DFT results

Rb2LiFeF6 in Fm-3m, #225 by r2SCAN+U -> energy above hull (E_hull) 0.0 meV per atom, theoretical density 4.19 g cm⁻³
rhombohedral Bi2Se3 in R-3m, #166, conduction electrons by HSE06 + spin-orbit coupling -> maximum S²σ/τ at room temperature 1.7 ×10¹⁰ W/(m K² s), maximum S²σ/τ at 600 K 5.8 ×10¹⁰ W/(m K² s), maximum S²σ/τ at 900 K 11 ×10¹⁰ W/(m K² s)
Zn2MnSe3 in Cc, at 300 K by DFT (r2SCAN) -> median heat-carrier MFP 170 nm, median heat-carrier speed 2.2 km/s, median τ_ph (heat carriers) 72 ps
ZnBeSe2 in Pmn21, #31, holes in the valence band by HSE06 + spin-orbit coupling -> S (900 K, doping 1e+18 cm⁻³) 613 μV K⁻¹, S (900 K, doping 1e+19 cm⁻³) 416 μV K⁻¹, S (900 K, doping 1e+20 cm⁻³) 231 μV K⁻¹, S (900 K, doping 1e+21 cm⁻³) 97 μV K⁻¹